First-principles data

Within MACE-MPA-0 (machine-learned potential), tetragonal GeCS4 (space group I-4, tetragonal) (remark: without LO-TO splitting) is found to have a top zone-centre optical mode of 665 1/cm.

Within AM05, hexagonal Mn3Ge (space group P63/mmc, hexagonal) (remark: doubtful: it includes the strain energy of another functional's geometry) is found to have an enthalpy of formation of -0.05 eV per atom.

trigonal InAlBi2 (space group P3m1, trigonal) was studied in DFT (PBE), where its enthalpy of formation equals 0.06 eV per atom.

Within r2SCAN meta-GGA, Ba3HfSn2O9 (space group Cmmm) is found to have an enthalpy of formation of -2.93 eV per atom.

A sheet of CuInP2Se6 (-2% uniaxial strain along a shortest lattice vector) was studied in DFT (PBEsol) (remark: doubtful: the cell may not be fully relaxed), where its avg. NN distance r_NN equals 2.294 Å, its out-of-plane distance between the outermost atoms equals 3.398 Å, its shortest Se–neighbor distance in the first coordination shell equals 2.197 Å, its longest center-to-vertex distance in the Se coordination polyhedron equals 2.206 Å and its lateral strain ε_lat (in-plane) equals 0.761 %.

monoclinic Li4Hg2SiGeO8 (space group Pm, monoclinic) was studied in DFT (PBE) (remark: doubtful: it includes the strain energy of another functional's geometry), where its enthalpy of formation equals -1.75 eV per atom.

Within r2SCAN meta-GGA, tetragonal Th2SbO2I (space group P4mm, tetragonal) (at the lattice parameters of Th2AsO2I) (remark: doubtful: so small a gap may close between the k-points) is found to have a theoretical electronic band gap of 0.10 eV.

rhombohedral HfZr3CN3 (space group R3m, rhombohedral) (biaxially strained by -1.2% in the (0001) plane) was studied in PET-MAD-S 1.6 (machine-learned potential), where its ΔE vs. the undeformed cell equals 4.507 meV atom⁻¹ and its direction-averaged in-plane stress σ_ip (positive for tension) equals -4.965 GPa.